With r²SCAN, we obtain for an O atom (bonded to 2 In and 2 Ga; 3.16 Å from the defect) at an O vacancy (charge 0; the missing O was bonded to 1 In and 2 Ga; nearest metals In at 1.7 Å, Ga at 1.8 Å, Ga at 2.6 Å, Ga at 3.1 Å and In at 3.8 Å) in amorphous In-Ga-Zn-O (In:Ga:Zn = 3:2:1) (remark: such values missed their lab check; a learned potential made the glass) a quadrupole coupling C_Q of ¹⁷O of -2.23 MHz and a field-gradient asymmetry η of 0.53.